DFT results

gaseous Ni(tmeda)Cl2, 10 Pa in 100 Pa of N2, tmeda: tetramethylethylenediamine by unimolecular rate theory on ωB97M(2)//PBE0-D3(BJ) (remark: the same calculation in ωB97M-V missed its lab check on main-group rates) -> log10 of an upper bound on the total one-step unimolecular decomposition rate in s⁻¹ (100 °C) -14.6, log10 of an upper bound on the total one-step unimolecular decomposition rate in s⁻¹ (200 °C) -7.6, log10 of an upper bound on the total one-step unimolecular decomposition rate in s⁻¹ (300 °C) -3.0, log10 of an upper bound on the total one-step unimolecular decomposition rate in s⁻¹ (400 °C) 0.2, temperature at which an upper bound on the total one-step unimolecular decomposition rate reaches 0.01 s⁻¹ 330 °C
gaseous AlCl, 10 Pa in 100 Pa of N2 by unimolecular rate theory on CCSD(T)//PBE0-D3(BJ) (remark: the same calculation in ωB97M-V missed its lab check on main-group rates) -> log10 of an upper bound on the total one-step unimolecular decomposition rate in s⁻¹ (100 °C) -62.0, log10 of an upper bound on the total one-step unimolecular decomposition rate in s⁻¹ (200 °C) -47.5, log10 of an upper bound on the total one-step unimolecular decomposition rate in s⁻¹ (300 °C) -38.0, log10 of an upper bound on the total one-step unimolecular decomposition rate in s⁻¹ (400 °C) -31.4